sodium antimony hexafluoride (NaSbF6) [Fm-3m], under uniaxial strain of +0.8% in the [110] direction / r2SCAN (remark: doubtful) / directional harmonic mean hole mass ⟨1/m_h*⟩⁻¹: 5.425 m_0